First-principles data

| crystal | space group | method | E_f [eV atom⁻¹] |
|---|---|---|---|
| Ca4SeS5 | Cm | r2SCAN | -1.78 |